DFT results

According to GGA-PBEsol, orthorhombic Hg₃SSe₂ [Cmc2₁] has a lowest Γ-point phonon frequency excluding acoustic modes (imaginary reported as negative) of 21.26 cm-1.

At the GGA-PBEsol level, tetragonal Ru₃PtGeSi₃ [P4mm] shows a lowest Γ-point phonon frequency excluding acoustic modes (imaginary reported as negative) of 61.87 cm-1.

At the PET-OMat-S (machine-learned potential) level, monoclinic Fe₂Co₂Al₇ [C2/m] shows a lowest Γ-point phonon frequency excluding acoustic modes (imaginary reported as negative) of 134.1 cm-1.

At the GGA-PBEsol level, RbCdIrCl6 [P312] shows a lowest Γ-point phonon frequency excluding acoustic modes (imaginary reported as negative) of 43.31 cm-1.

According to SevenNet-l3i5 (machine-learned potential), Al5P2Sb3 [I-4m2] has a lowest Γ-point phonon frequency excluding acoustic modes (imaginary reported as negative) of 56.55 cm-1.

At the GGA-PBEsol level, monoclinic KSnH [P2₁/m] shows a lowest Γ-point phonon frequency excluding acoustic modes (imaginary reported as negative) of 71.72 cm-1.

According to SevenNet-l3i5 (machine-learned potential), trigonal CoAl₃ [P3̄m1] has a lowest Γ-point phonon frequency excluding acoustic modes (imaginary reported as negative) of 99.29 cm-1.

According to SevenNet-0 (machine-learned potential), cubic TiRuRhIn [F4̄3m] has a lowest Γ-point phonon frequency excluding acoustic modes (imaginary reported as negative) of 69.58 cm-1.

According to GGA-PBEsol, trigonal Co₃PtNi₂ [P3m1] has a lowest Γ-point phonon frequency excluding acoustic modes (imaginary reported as negative) of 65.48 cm-1.

At the PET-OMat-S (machine-learned potential) level, CaMnRuSi2 [I-4m2] shows a lowest Γ-point phonon frequency excluding acoustic modes (imaginary reported as negative) of 167.6 cm-1.

According to PET-MAD-S 1.6 (machine-learned potential), tetragonal BaRuP [P4/nmm] has a lowest Γ-point phonon frequency excluding acoustic modes (imaginary reported as negative) of 61.08 cm-1.

At the PET-OMat-S (machine-learned potential) level, tetragonal NaFeP [P4/nmm] shows a lowest Γ-point phonon frequency excluding acoustic modes (imaginary reported as negative) of 157.9 cm-1.

At the PET-MAD-S 1.6 (machine-learned potential) level, monoclinic CsSnFBr₂ [P2₁/m] shows a lowest Γ-point phonon frequency excluding acoustic modes (imaginary reported as negative) of -27.54 cm-1.

According to GGA-PBEsol, orthorhombic BiSb₃Te₆ [Imm2] has a lowest Γ-point phonon frequency excluding acoustic modes (imaginary reported as negative) of 17.92 cm-1.

At the GGA-PBEsol level, tetragonal LaIrRhAs₂ [P4/nmm] shows a lowest Γ-point phonon frequency excluding acoustic modes (imaginary reported as negative) of 70.23 cm-1.

According to GGA-PBEsol, Sr2FeAuO6 [R-3] (remark: not the ground state; doubtful) has a lowest Γ-point phonon frequency excluding acoustic modes (imaginary reported as negative) of 30.29 cm-1.

According to GGA-PBEsol, orthorhombic ScIn₃GaN₅ [Imm2] has a lowest Γ-point phonon frequency excluding acoustic modes (imaginary reported as negative) of 75.37 cm-1.

At the GGA-PBEsol level, monoclinic Ga₂Si₂O₇ [C2/m] shows a lowest Γ-point phonon frequency excluding acoustic modes (imaginary reported as negative) of 56.32 cm-1.

According to GGA-PBEsol, orthorhombic ScAlTa₂O₈ [Cmmm] has a lowest Γ-point phonon frequency excluding acoustic modes (imaginary reported as negative) of 23.87 cm-1.

According to GGA-PBEsol, Cu8Si [I4/mmm] has a lowest Γ-point phonon frequency excluding acoustic modes (imaginary reported as negative) of 134.3 cm-1.

According to PET-OMat-S+D3(BJ) (machine-learned potential), rhombohedral InGa₄P₄As [R3m] has a lowest Γ-point phonon frequency excluding acoustic modes (imaginary reported as negative) of 42.45 cm-1.

According to GGA-PBEsol, orthorhombic ScCuSnSe₂Te [Cmcm] has a lowest Γ-point phonon frequency excluding acoustic modes (imaginary reported as negative) of 14.35 cm-1.

At the GGA-PBEsol level, trigonal Tl₂CrF₆ [P3̄m1] shows a lowest Γ-point phonon frequency excluding acoustic modes (imaginary reported as negative) of 34.89 cm-1.

According to GGA-PBEsol, monoclinic CaHOAt [C2/m] has a lowest Γ-point phonon frequency excluding acoustic modes (imaginary reported as negative) of 34.92 cm-1, a mean high-frequency relative permittivity of 4.215 and a directionally averaged long-wavelength refractive index of 2.053.

At the BEEF-vdW level, trigonal CaMg₅P₄ [P3̄m1] shows a lowest Γ-point phonon frequency excluding acoustic modes (imaginary reported as negative) of 77.15 cm-1.

According to PET-OMat-S (machine-learned potential), tetragonal AuCu₃Al₂ [I4₁/amd] has a lowest Γ-point phonon frequency excluding acoustic modes (imaginary reported as negative) of 55.51 cm-1.

At the SevenNet-l3i5 (machine-learned potential) level, rhombohedral SrAu₂Cu [R3̄m] shows a lowest Γ-point phonon frequency excluding acoustic modes (imaginary reported as negative) of 54.89 cm-1.

According to EAM (force field), PtAgCu2 [R-3m] has a lowest Γ-point phonon frequency excluding acoustic modes (imaginary reported as negative) of 31.18 cm-1.

At the GGA-PBEsol level, tetragonal V₈Sn [I4/mmm] shows a lowest Γ-point phonon frequency excluding acoustic modes (imaginary reported as negative) of 113.9 cm-1.

According to EAM (force field), orthorhombic Zr₂Co₂Al [Immm] has a lowest Γ-point phonon frequency excluding acoustic modes (imaginary reported as negative) of 38.68 cm-1.

At the MACE-MPA-0 (machine-learned potential) level, tetragonal Cs₂IrCl₄Br₂ [I4/mmm] shows a lowest Γ-point phonon frequency excluding acoustic modes (imaginary reported as negative) of 30.89 cm-1.

According to PET-OMAD-S (machine-learned potential), tetragonal Ti₄RuAg [P4/mmm] has a lowest Γ-point phonon frequency excluding acoustic modes (imaginary reported as negative) of 90.86 cm-1.